According to r2SCAN + spin-orbit coupling, free holes in Al2S3SeZn (space group P1) has a maximum PF/τ at room temperature of 19 ×10¹⁰ W/(m K² s), a maximum PF/τ at 600 K of 35 ×10¹⁰ W/(m K² s) and a maximum PF/τ at 900 K of 42 ×10¹⁰ W/(m K² s).

According to r2SCAN + spin-orbit coupling, mobile electrons in CaGeMg (space group P-62m) (remark: The undoped crystal's own electrons and holes change the coefficient by 10 μV/K or more up to 10¹⁸ per cm³ at 300 K, up to 10¹⁹ at 600 K and up to 10¹⁹ at 900 K, and the second set's often at heavier doping and lower temperature too. Those values hang on the gap, and on giving electrons and holes the same relaxation time. r2SCAN usually makes a gap too narrow. HSE06 gives these bands a gap of 0.24 eV) has a maximum PF/τ at room temperature of 27 ×10¹⁰ W/(m K² s), a maximum PF/τ at 600 K of 60 ×10¹⁰ W/(m K² s) and a maximum PF/τ at 900 K of 84 ×10¹⁰ W/(m K² s).

According to HSE06 + spin-orbit coupling, free holes in AuF (space group P21/m) has a maximum PF/τ at room temperature of 7.3 ×10¹⁰ W/(m K² s), a maximum PF/τ at 600 K of 17 ×10¹⁰ W/(m K² s) and a maximum PF/τ at 900 K of 23 ×10¹⁰ W/(m K² s).

At the HSE06 + spin-orbit coupling level, mobile electrons in As2MgZn2 (space group P-3m1) shows a peak thermoelectric power factor per relaxation time at 900 K for a thermopower magnitude of 100 μV/K or more of 66 ×10¹⁰ W/(m K² s).

According to r2SCAN + spin-orbit coupling, mobile electrons in BaO6WZr (space group P-31c) has a maximum PF/τ at room temperature of 9.2 ×10¹⁰ W/(m K² s), a maximum PF/τ at 600 K of 8.9 ×10¹⁰ W/(m K² s) and a maximum PF/τ at 900 K of 8.3 ×10¹⁰ W/(m K² s).

According to HSE06 + spin-orbit coupling, free holes in MgO4PtZn (space group Imma) has a maximum PF/τ at room temperature of 5.7 ×10¹⁰ W/(m K² s), a maximum PF/τ at 600 K of 15 ×10¹⁰ W/(m K² s) and a maximum PF/τ at 900 K of 23 ×10¹⁰ W/(m K² s).

According to r2SCAN + spin-orbit coupling, free holes in AsSr (space group P-62m) (remark: The undoped crystal's own electrons and holes change the coefficient by 10 μV/K or more up to 10¹⁸ per cm³ at 300 K, up to 10¹⁹ at 600 K and up to 10²⁰ at 900 K, and the second set's often at heavier doping and lower temperature too. Those values, of which some even have their sign reversed, hang on the gap, and on giving electrons and holes the same relaxation time. r2SCAN usually makes a gap too narrow. HSE06 gives these bands a gap of 0.55 eV) has a peak thermoelectric power factor per relaxation time at room temperature for a thermopower magnitude of 100 μV/K or more of 3.3 ×10¹⁰ W/(m K² s) and a peak thermoelectric power factor per relaxation time at 600 K for a thermopower magnitude of 100 μV/K or more of 13 ×10¹⁰ W/(m K² s).

At the r2SCAN + spin-orbit coupling level, mobile electrons in Ag2BaGeS2Se2 (space group C2) (remark: The undoped crystal's own electrons and holes change the coefficient by 10 μV/K or more up to 10¹⁸ per cm³ at 900 K, and the second set's often at heavier doping and lower temperature too. Those values hang on the gap, and on giving electrons and holes the same relaxation time. r2SCAN usually makes a gap too narrow. HSE06 gives these bands a gap of 1.29 eV) shows a peak thermoelectric power factor per relaxation time at 600 K for a thermopower magnitude of 100 μV/K or more of 14 ×10¹⁰ W/(m K² s).

At the r2SCAN + spin-orbit coupling level, free holes in Al2Ge4Sr3 (space group C2/m) (remark: The undoped crystal's own electrons and holes change the coefficient by 10 μV/K or more up to 10¹⁹ per cm³ at 300 K, up to 10²⁰ at 600 K and up to 10²⁰ at 900 K, and the second set's often at heavier doping and lower temperature too. Those values, of which some even have their sign reversed, hang on the overlap, and on giving electrons and holes the same relaxation time. r2SCAN can close a real gap. HSE06 gives these bands no gap) shows a maximum PF/τ at room temperature of 6.0 ×10¹⁰ W/(m K² s), a maximum PF/τ at 600 K of 17 ×10¹⁰ W/(m K² s) and a maximum PF/τ at 900 K of 29 ×10¹⁰ W/(m K² s).

According to r2SCAN + spin-orbit coupling, free holes in CdCl2OPb (space group P21/c) has a maximum PF/τ at room temperature of 7.5 ×10¹⁰ W/(m K² s), a maximum PF/τ at 600 K of 11 ×10¹⁰ W/(m K² s) and a maximum PF/τ at 900 K of 12 ×10¹⁰ W/(m K² s).

According to HSE06 + spin-orbit coupling, mobile electrons in Ba2O9SrTi3 (space group Cmm2) has a maximum PF/τ at room temperature of 8.6 ×10¹⁰ W/(m K² s), a maximum PF/τ at 600 K of 23 ×10¹⁰ W/(m K² s) and a maximum PF/τ at 900 K of 42 ×10¹⁰ W/(m K² s).

According to r2SCAN + spin-orbit coupling, mobile electrons in C2N4SrZn (space group Cmcm) has a maximum PF/τ at room temperature of 5.4 ×10¹⁰ W/(m K² s), a maximum PF/τ at 600 K of 13 ×10¹⁰ W/(m K² s) and a maximum PF/τ at 900 K of 22 ×10¹⁰ W/(m K² s).

At the HSE06 + spin-orbit coupling level, holes in alpha-Hg2MoO4 (space group C2/c) shows a maximum PF/τ at room temperature of 12 ×10¹⁰ W/(m K² s), a maximum PF/τ at 600 K of 29 ×10¹⁰ W/(m K² s) and a maximum PF/τ at 900 K of 39 ×10¹⁰ W/(m K² s).

At the HSE06 + spin-orbit coupling level, free holes in Cu2GeSTe3Zn (space group Cm) shows a maximum PF/τ at room temperature of 9.5 ×10¹⁰ W/(m K² s), a maximum PF/τ at 600 K of 32 ×10¹⁰ W/(m K² s) and a maximum PF/τ at 900 K of 56 ×10¹⁰ W/(m K² s).

According to HSE06 + spin-orbit coupling, holes in Pt5GaP (space group P4/mmm) has a maximum PF/τ at room temperature of 0.61 ×10¹⁰ W/(m K² s), a maximum PF/τ at 600 K of 1.6 ×10¹⁰ W/(m K² s) and a maximum PF/τ at 900 K of 2.2 ×10¹⁰ W/(m K² s).

According to HSE06 + spin-orbit coupling, free holes in tetradymite Bi2STe2 has a maximum PF/τ at room temperature of 9.8 ×10¹⁰ W/(m K² s), a maximum PF/τ at 600 K of 28 ×10¹⁰ W/(m K² s) and a maximum PF/τ at 900 K of 51 ×10¹⁰ W/(m K² s).

At the r2SCAN + spin-orbit coupling level, free holes in FP3Sr5 (space group P63/mcm) shows a maximum PF/τ at room temperature of 2.3 ×10¹⁰ W/(m K² s), a maximum PF/τ at 600 K of 6.2 ×10¹⁰ W/(m K² s) and a maximum PF/τ at 900 K of 11 ×10¹⁰ W/(m K² s).

At the r2SCAN + spin-orbit coupling level, mobile electrons in ordered GeSe0.2S0.8 (space group C2/m) (remark: The undoped crystal's own electrons and holes change the coefficient by 10 μV/K or more up to 10¹⁹ per cm³ at 300 K, up to 10¹⁹ at 600 K and up to 10²⁰ at 900 K, and the second set's often at heavier doping and lower temperature too. Those values, of which some even have their sign reversed, hang on the gap, and on giving electrons and holes the same relaxation time. r2SCAN usually makes a gap too narrow. HSE06 gives these bands a gap of 0.14 eV) shows a peak thermoelectric power factor per relaxation time at room temperature for a thermopower magnitude of 100 μV/K or more of 12 ×10¹⁰ W/(m K² s) and a peak thermoelectric power factor per relaxation time at 600 K for a thermopower magnitude of 100 μV/K or more of 51 ×10¹⁰ W/(m K² s).

According to HSE06 + spin-orbit coupling, holes in Rb2SnCl6 (space group Fm-3m) has a maximum PF/τ at room temperature of 26 ×10¹⁰ W/(m K² s), a maximum PF/τ at 600 K of 42 ×10¹⁰ W/(m K² s) and a maximum PF/τ at 900 K of 50 ×10¹⁰ W/(m K² s).

At the r2SCAN + spin-orbit coupling level, electrons in MgCdGe2As4 (space group I-4) shows a maximum PF/τ at room temperature of 5.8 ×10¹⁰ W/(m K² s), a maximum PF/τ at 600 K of 23 ×10¹⁰ W/(m K² s) and a maximum PF/τ at 900 K of 48 ×10¹⁰ W/(m K² s).

According to HSE06 + spin-orbit coupling, holes in Mo2Sb2O11 (space group R-3m) has a maximum PF/τ at room temperature of 22 ×10¹⁰ W/(m K² s), a maximum PF/τ at 600 K of 33 ×10¹⁰ W/(m K² s) and a maximum PF/τ at 900 K of 36 ×10¹⁰ W/(m K² s).

At the HSE06 + spin-orbit coupling level, electrons in Ba2MgO3 (space group C2/c) shows a maximum PF/τ at room temperature of 12 ×10¹⁰ W/(m K² s), a maximum PF/τ at 600 K of 27 ×10¹⁰ W/(m K² s) and a maximum PF/τ at 900 K of 43 ×10¹⁰ W/(m K² s).

At the HSE06 + spin-orbit coupling level, mobile electrons in SiS2-type BeBr2 shows a peak thermoelectric power factor per relaxation time at room temperature for a thermopower magnitude of 100 μV/K or more of 5.1 ×10¹⁰ W/(m K² s) and a peak thermoelectric power factor per relaxation time at 600 K for a thermopower magnitude of 100 μV/K or more of 27 ×10¹⁰ W/(m K² s).

According to r2SCAN + spin-orbit coupling, electrons in NaSr3Be3(BO3)3F4 (space group R3m) has a maximum PF/τ at room temperature of 3.0 ×10¹⁰ W/(m K² s), a maximum PF/τ at 600 K of 8.5 ×10¹⁰ W/(m K² s) and a maximum PF/τ at 900 K of 15 ×10¹⁰ W/(m K² s).

At the r2SCAN + spin-orbit coupling level, mobile electrons in BiO3Sc (space group C2/c) shows a peak thermoelectric power factor per relaxation time at 600 K for a thermopower magnitude of 100 μV/K or more of 9.4 ×10¹⁰ W/(m K² s).

At the HSE06 + spin-orbit coupling level, mobile electrons in C2H10Ce2F10N2 (space group C2/c) (remark: The electrons are so heavy that they may hop rather than move in bands, which the calculation assumes) shows a maximum PF/τ at room temperature of 1.1 ×10¹⁰ W/(m K² s), a maximum PF/τ at 600 K of 0.80 ×10¹⁰ W/(m K² s) and a maximum PF/τ at 900 K of 0.63 ×10¹⁰ W/(m K² s).

At the HSE06 + spin-orbit coupling level, mobile electrons in AgAs3Ge2 (space group Cc) shows a maximum PF/τ at room temperature of 5.5 ×10¹⁰ W/(m K² s), a maximum PF/τ at 600 K of 18 ×10¹⁰ W/(m K² s) and a maximum PF/τ at 900 K of 33 ×10¹⁰ W/(m K² s).

According to r2SCAN + spin-orbit coupling, mobile electrons in ordered Ba0.5Sr0.5AgP (space group P-3m1) (remark: The undoped crystal's own electrons and holes change the coefficient by 10 μV/K or more up to 10¹⁹ per cm³ at 600 K and up to 10²⁰ at 900 K, and the second set's often at heavier doping and lower temperature too. Those values, of which some even have their sign reversed, hang on the gap, and on giving electrons and holes the same relaxation time. r2SCAN usually makes a gap too narrow. HSE06 gives these bands a gap of 0.72 eV) has a maximum PF/τ at room temperature of 21 ×10¹⁰ W/(m K² s), a maximum PF/τ at 600 K of 41 ×10¹⁰ W/(m K² s) and a maximum PF/τ at 900 K of 61 ×10¹⁰ W/(m K² s).

According to r2SCAN + spin-orbit coupling, free holes in Ba2BiCa2OP (space group I4mm) (remark: The undoped crystal's own electrons and holes change the coefficient by 10 μV/K or more up to 10¹⁸ per cm³ at 300 K, up to 10¹⁹ at 600 K and up to 10¹⁹ at 900 K, and the second set's often at heavier doping and lower temperature too. Those values hang on the gap, and on giving electrons and holes the same relaxation time. r2SCAN usually makes a gap too narrow. HSE06 gives these bands a gap of 0.37 eV) has a maximum PF/τ at room temperature of 4.3 ×10¹⁰ W/(m K² s), a maximum PF/τ at 600 K of 9.0 ×10¹⁰ W/(m K² s) and a maximum PF/τ at 900 K of 12 ×10¹⁰ W/(m K² s).

According to HSE06 + spin-orbit coupling, holes in LiSr3NbO6 (space group R-3c) has a maximum PF/τ at room temperature of 16 ×10¹⁰ W/(m K² s), a maximum PF/τ at 600 K of 25 ×10¹⁰ W/(m K² s) and a maximum PF/τ at 900 K of 27 ×10¹⁰ W/(m K² s).

At the HSE06 + spin-orbit coupling level, free holes in InLaOP (space group R-3m) shows a maximum PF/τ at room temperature of 7.1 ×10¹⁰ W/(m K² s), a maximum PF/τ at 600 K of 14 ×10¹⁰ W/(m K² s) and a maximum PF/τ at 900 K of 21 ×10¹⁰ W/(m K² s).

At the r2SCAN + spin-orbit coupling level, mobile electrons in AlLa2N3 (space group C2/c) shows a maximum PF/τ at room temperature of 8.7 ×10¹⁰ W/(m K² s), a maximum PF/τ at 600 K of 25 ×10¹⁰ W/(m K² s) and a maximum PF/τ at 900 K of 40 ×10¹⁰ W/(m K² s).